When BaBe$_3$O$_4$ (No. 182) is calculated with DFT (r2SCAN), the volume is 10.8 Å³/atom.
When CeHf$_7$O$_{16}$ (No. 2) is calculated with DFT (r2SCAN), the volume is 11.9 Å³/atom.